compound  space group  functional  occupation n_4p per Rb atom  mean energy of the filled rubidium 4p states measured from the valence band edge [eV]  occupation n_5s per Sn atom  mean energy of the filled tin 5s states measured from the valence band edge [eV]  occupation n_5p per Sn atom  mean energy of the filled tin 5p states measured from the valence band edge [eV]
Rb2MgSn  Cmcm  r2SCAN  6.0  -12.54  1.7  -6.42  4.1  -0.80